Simulation summary

At the rSCAN level, SrRuO3 in P2_1/m shows a formation energy of -1.98 eV per atom.
At the RPA@r2SCAN level, TiRhAgSn in F-43m shows a formation energy of -0.38 eV per atom.